* orthorhombic WMoRu5Ir [Amm2, #38]: rMS-RPBEl computed band gap 0.00 eV
* SrCaAlTaO6 [F-43m]: HSE06+BSE binding energy Eb of the lowest-energy direct exciton 0.683 eV, refractive index n at 589 nm with electron-hole interaction 2.127
* tetragonal ordered Sr0.5Ca0.5TiN2 [P4mm, #99]: HSE06 (remark: without LO-TO splitting) maximum zone-center phonon frequency (no LO-TO splitting) 861 cm^-1
* KRbNa2Se2 [P4mm]: r2SCAN computed band gap 2.61 eV
* rhombohedral Sc5InAlN7 [R3m, #160]: PET-OMat-S+D3(BJ) (machine-learned potential) volume per atom 11.0 Å3/atom
* rhombohedral NiWF6 [R-3, #148]: MACE-MPA-0 (machine-learned potential) GH 18.04 GPa, Young's modulus E in the Hill approximation 44.17 GPa, elastic stiffness coefficient c11 42.19 GPa, elastic stiffness coefficient c12 4.78 GPa, elastic stiffness coefficient c13 25.16 GPa, elastic stiffness coefficient c33 74.89 GPa
* monoclinic Cu2CdSiS4 [Pc, #7], on the lattice of Cu2ZnSiS4: PET-OMat-S (machine-learned potential) lowest zone-center optical phonon frequency (negative if imaginary) 47.28 cm^-1
* MoCuAl4 [I4/mmm]: r2SCAN DOS within ~0.2 eV of EF 0.147 states/eV per atom, direction-averaged Drude plasma frequency 4.383 eV, ab-plane unscreened plasma frequency 4.188 eV, Drude plasma energy ħω_p along the c axis 4.749 eV, orientationally averaged ρλ figure of merit 24.14 10⁻¹⁶ Ω m², bulk resistivity × MFP, basal plane 28.66 10⁻¹⁶ Ω m²
* Ti2Te [P63/mmc]: r2SCAN+SOC volume per atom 20.2 Å3/atom
* trigonal SrMgAg2Ga2 [P-3m1, #164]: HSE06 DOS within ~0.2 eV of EF 0.351 states/eV per atom
* ZrN [P-62m], +2.4% biaxial strain in the (0001) plane: PET-OMAD-S (machine-learned potential) E_strained − E_unstrained 19.44 meV atom⁻¹, direction-averaged in-plane stress σip (positive for tension) 9.811 GPa
* MgZnSnO4 [Imma]: PET-OMat-S+D3(BJ) (machine-learned potential) bulk modulus 142 GPa
* orthorhombic ordered Ga0.5Al0.5Te [Pnma, #62]: PET-OMat-S (machine-learned potential) GH 13.18 GPa, Young's modulus E in the Hill approximation 31.26 GPa, ν (Hill average) 0.186, polycrystalline longitudinal sound velocity 2.691 km s⁻¹, speed of sound (shear waves, polycrystal) 1.671 km s⁻¹, Debye temperature (elastic) 174.7 K
* cubic Mg3InN [Pm-3m, #221]: PBEsol volume per atom 16.5 Å3/atom
* orthorhombic CdSiP2 [Pna21, #33]: PBEsol (remark: without LO-TO splitting) maximum zone-center phonon frequency (no LO-TO splitting) 487 cm^-1
* orthorhombic Cd3BeSeTe3 [Pmm2, #25]: r2SCAN-L direction-averaged hole mass mh (harmonic mean) 0.261 m_e